Computed values

When Sc2CuSi (P21/m) is calculated with r²SCAN+rVV10, the formation energy from the elements is -0.58 eV/atom.